Calculated properties

Q: What does SCAN give for rhombohedral Re2Pt2SnSb in #160 (lattice parameters set to Mn2Pt2SnSb values)?
A: The net spin moment is 0.43 Bohr magnetons per atom.

Q: What does rSCAN give for CuZnO2 in Pmc21?
A: The net spin moment is 0.25 Bohr magnetons per atom.

Task: estimate the HSE06 result for Sr2ZrRuO6 in I4/m.
Answer: net spin moment 0.20 Bohr magnetons per atom

Task: estimate the LDA result for tetragonal La2FeAlO6 in #87.
Answer: net spin moment 0.47 Bohr magnetons per atom

Q: What does LDA (VWN) give for MnBr2 in C2/m (+4.5% shear strain between [010] and [001])?
A: The net spin moment is 0.00 Bohr magnetons per atom.

Task: estimate the PBE+rVV10L result for orthorhombic Ru3Co in #44.
Answer: net spin moment 0.17 Bohr magnetons per atom

Task: estimate the r2SCAN result for orthorhombic Fe2PtNi in #25 (ε_biax = -1.5% in the (010) plane).
Answer: net spin moment 1.72 Bohr magnetons per atom

Q: What does HSEsol give for CdMnSSe in R3m?
A: The net spin moment is 0.00 Bohr magnetons per atom.

Q: What does RPBE give for trigonal HfZrCrN3 in #156 (lattice parameters set to HfZrTiN3 values)?
A: The net spin moment is 0.39 Bohr magnetons per atom.

Task: estimate the LDA result for trigonal Pb2Mn2Te5 in #164.
Answer: net spin moment 0.90 Bohr magnetons per atom

Task: estimate the WC result for α′-FeCo.
Answer: net spin moment 2.22 Bohr magnetons per atom
Experiment gives it a saturation moment per atom of 2.35 μB (CsCl type (B2), atomically ordered).

Q: What does AM05 give for orthorhombic Rb2MnSe2 in #72 (ε_biax = +1.2% in the (100) plane)?
A: The net spin moment is 1.00 Bohr magnetons per atom.

Q: What does r2SCAN give for rhombohedral La4Mn3O12 in #148?
A: The net spin moment is 0.47 Bohr magnetons per atom.

Q: What does PBEsol give for monoclinic Hf2WTiO8 in #6 (ε_biax = -2.4% in the (001) plane)?
A: The net spin moment is 0.00 Bohr magnetons per atom.

Task: estimate the r2SCAN+rVV10 result for a freestanding sheet of CoCl2.
Answer: net spin moment 1.00 Bohr magnetons per atom

Q: What does PBE give for monoclinic MnFe2CoNi2 in #10 (+1.6% uniaxial deformation along [010])?
A: The net spin moment is 1.96 Bohr magnetons per atom.

Q: What does HSE06 give for Fe3TeO6 in R3?
A: The net spin moment is 0.40 Bohr magnetons per atom.

Q: What does PBEsol give for tetragonal Ba2FeNiO6 in #123?
A: The net spin moment is 0.53 Bohr magnetons per atom.

Q: What does r2SCAN give for monoclinic TiVO4 in #8 (ε_biax = +2.4% in the (010) plane)?
A: The net spin moment is 0.17 Bohr magnetons per atom.

Q: What does WC+U give for O3-KCrO2 (remark: not the ground state)?
A: The net spin moment is 0.75 Bohr magnetons per atom.

Task: estimate the PBE+U result for LiAgFe2O4 in Imma.
Answer: net spin moment 0.00 Bohr magnetons per atom

Task: estimate the WC result for monoclinic Co7AuIn4 in #10.
Answer: net spin moment 0.64 Bohr magnetons per atom

Task: estimate the r2SCAN result for trigonal Nd2O2Se in #164 (ε_biax = -2% in the (0001) plane).
Answer: net spin moment 1.20 Bohr magnetons per atom

Task: estimate the PBEsol result for a freestanding sheet of FeBr2 (isotropic in-plane strain of +1%).
Answer: net spin moment 1.33 Bohr magnetons per atom

Q: What does LAK give for Ni?
A: The net spin moment is 0.79 Bohr magnetons per atom.
Experiment gives it a saturation moment per atom of 0.6 μB (fcc).

Q: What does PBE give for SrRuNO2 in P4/mmm?
A: The net spin moment is 0.13 Bohr magnetons per atom.

Task: estimate the PBEsol result for trigonal Pr2O3 in #164 (-1.5% uniaxial deformation along [1-100]).
Answer: net spin moment 0.80 Bohr magnetons per atom

Q: What does r2SCAN give for hexagonal MnBi in #194 ((0001) plane strained biaxially by +2.4%, remaining dimensions unchanged)?
A: The net spin moment is 1.87 Bohr magnetons per atom.
In the lab, unstrained MnBi (NiAs type, P63/mmc) shows a saturation moment per atom of 1.9 μB.

Q: What does PBEsol give for tetragonal Cr2ZrCN2 in #107 ((001) plane strained biaxially by -3.6%, remaining dimensions unchanged)?
A: The net spin moment is 0.51 Bohr magnetons per atom.

Q: What does PBE+U give for rhombohedral Ag6CuCrF12 in #148?
A: The net spin moment is 0.05 Bohr magnetons per atom.

Task: estimate the PBEsol result for tetragonal ZrFeBC in #99.
Answer: net spin moment 0.23 Bohr magnetons per atom

Q: What does optB88-vdW give for rhombohedral BaMnO3 in #160?
A: The net spin moment is 0.20 Bohr magnetons per atom.